Computed values

triclinic ZnTiO3 (P-1) (ε_biax = -1% in the (001) plane) was studied in PBEsol, where its lowest optical phonon at the zone centre (negative if imaginary) equals 92.61 cm⁻¹, its mean electronic relative permittivity equals 4.045 and its long-wavelength refractive index (mean over directions) equals 2.011.
Within r²SCAN, Ti2Ag4Ni2B (I4/mmm) is found to have a density of 8.153 g/cm³, a mean distance to the nearest neighbour of 2.245 Å, a lattice constant a of 5.860 Å, a lattice constant c of 7.774 Å and a mean distance from the Ag site to its first shell of neighbours of 2.203 Å.
tetragonal VPd (P4/mmm) was studied in r²SCAN, where its density of states within about 0.2 eV of the Fermi level equals 0.887 states/eV per atom and its mean Fermi velocity equals 4.062 10⁵ m/s.
Within PBEsol, La2GaSe (R-3m) is found to have an elastic constant C33 of 90.58 GPa, an elastic constant C44 of 51.29 GPa, a Drude plasma energy (mean over directions) of 2.932 eV, a Drude plasma energy (in the basal plane) of 3.230 eV, a Drude plasma energy (along c) of 2.221 eV and a resistivity times mean free path, ρλ (mean over directions) of 23.10 10⁻¹⁶ Ω m².
Within PBEsol, monoclinic Ba4Hg2BiAsSb2 (Pm) is found to have an elastic Debye temperature of 136.8 K.
monoclinic ordered Hf0.5Ti0.5Te2 (P2/m) (at 1.5 GPa) was studied in HSE06+D3(BJ) (remark: without LO-TO splitting), where its top optical phonon equals 284 cm⁻¹.
Within r²SCAN, monoclinic ordered Cs0.5K0.5HS (Pm) (+2% (100) biaxial strain, out-of-plane dimension fixed) is found to have a mean distance to the nearest neighbour of 1.937 Å, a shortest distance from S to its first shell of neighbours of 1.344 Å and a longest distance from S to its first shell of neighbours of 1.345 Å.
tetragonal La6Zn4AlSn (I4/mmm) was studied in AM05, where its density of states within about 0.4 eV of the Fermi level equals 0.848 states/eV per atom.
cubic Hf2ZnGa (Fm-3m) was studied in PET-MAD-S 1.6 (machine-learned potential) (remark: without LO-TO splitting), where its top optical phonon equals 185 cm⁻¹.
Within LDA, AgAlO2 (P63/mmc) is found to have a mean electron mass of 0.52 electron masses.
Within PBEsol+D3, LaAgOSe (P4/nmm) (-2% uniaxial strain along [001]) is found to have a volume of 18.6 Å³ per atom.
tetragonal Ag2ZnPbS4 (I-4) (ε_biax = -1.5% in the (001) plane) was studied in r2SCAN50, where its calculated smallest direct gap equals 3.058 eV.